Calculated properties

| formula | space group | method | computed band-gap energy [eV] | observed |
|---|---|---|---|---|
| rhombohedral YAl₁₆Sb₁₅O₄₈ | No. 146 | optB86b-vdW | 2.88 | - |
| CuZn2InS4 | Pmn21 | DD-r2SCANH with spin-orbit coupling | 2.30 | - |
| rhombohedral SnSb₂Te₄ | No. 160 | HSE | 0.00 | - |
| hexagonal V₅Ge₃ | No. 193 | r2SCAN+rVV10 | 0.00 | V5Ge3 (I4/mcm): band gap = 0 eV (metallic, no gap) |
| orthorhombic CuPtAsS₂ | No. 36 | HSE | 0.43 | - |
| defect chalcopyrite HgGa2Se4 | I-4 | DD-RSH-CAM with spin-orbit coupling | 2.11 | band gap = 1.95 eV (defect chalcopyrite, 298 K) |
| orthorhombic Li₂PdO₂ | No. 71 | GW (G0W0 from r2SCAN) | 3.47 | - |
| zircon gadolinium orthovanadate | - | HSE | 4.62 | - |
| cubic ordered CoSn₀.₀₆₂₅Si₀.₉₃₇₅ | No. 225 | r²SCAN | 0.00 | - |
| monoclinic K₂ZrTe₃ | No. 14 | HSE | 0.80 | - |
| Mg4HgSe5 | I-4m2 | DD-r2SCANH with spin-orbit coupling | 2.86 | - |
| hexagonal Ti₂Sn | No. 189 | HSE | 0.00 | - |